DFT results

Task: estimate the DFT-r2SCAN result for Y2Zn7Ga in P-4m2.
Answer: N_4d(EF) of Y in states/(eV·Y atom) 1.21, N_3d(EF) of Zn in states/(eV·Zn atom) 0.013, N_4s(EF) of Ga in states/(eV·Ga atom) 0.030 and N_4p(EF) of Ga in states/(eV·Ga atom) 0.33

Q: What does DFT-r2SCAN give for ScCoIn2 in Cmcm?
A: The N_3d(EF) of Sc in states/(eV·Sc atom) is 0.49, the N_3d(EF) of Co in states/(eV·Co atom) is 0.35, the N_5s(EF) of In in states/(eV·In atom) is 0.026 and the N_5p(EF) of In in states/(eV·In atom) is 0.18.

Task: estimate the DFT-r2SCAN result for Zr3Co2Zn3 in P-62m.
Answer: N_4d(EF) of Zr in states/(eV·Zr atom) 0.97, N_3d(EF) of Co in states/(eV·Co atom) 0.44 and N_3d(EF) of Zn in states/(eV·Zn atom) 0.015

Q: What does DFT-r2SCAN give for Y3IrPd2Sn3 in P-62m?
A: The N_4d(EF) of Y in states/(eV·Y atom) is 0.55, the N_5d(EF) of Ir in states/(eV·Ir atom) is 0.27, the N_4d(EF) of Pd in states/(eV·Pd atom) is 0.13, the N_5s(EF) of Sn in states/(eV·Sn atom) is 0.011 and the N_5p(EF) of Sn in states/(eV·Sn atom) is 0.37.